r2SCAN+rVV10 gives Hf3Te2(001)/lanthanum oxychloride (001) a d_min (film–substrate) of 3.43 Å and an interfacial dipole of 0.00256 eV. r2SCAN+rVV10 predicts that Fm-3m Al(100) on P21/c ZrO2(111) has a d_min (film–substrate) of 1.81 Å and an interfacial dipole of 0.989 eV. r2SCAN+rVV10 gives I4/mmm In(110) on P21/c HfO2(10-1), fit 3 a d_min (film–substrate) of 2.19 Å and an interfacial dipole of 0.350 eV. r2SCAN+rVV10 gives nickel disilicide (111)/boron arsenide (110) a d_min (film–substrate) of 2.01 Å and an interfacial dipole of -0.353 eV. r2SCAN+rVV10 gives LaPt2(111)/hexagonal boron nitride (0001) a d_min (film–substrate) of 2.98 Å. r2SCAN+rVV10 predicts that cobalt disilicide (111)/sodium chloride (100) has a d_min (film–substrate) of 3.03 Å and an interfacial dipole of 0.503 eV. r2SCAN+rVV10 gives ruthenium(0001)/tin dioxide (100), coincidence cell 3 a d_min (film–substrate) of 1.96 Å and an interfacial dipole of -1.18 eV. r2SCAN+rVV10 gives ditantalum boride (001)/zinc gallate (100) a d_min (film–substrate) of 2.03 Å and an interfacial dipole of -0.201 eV.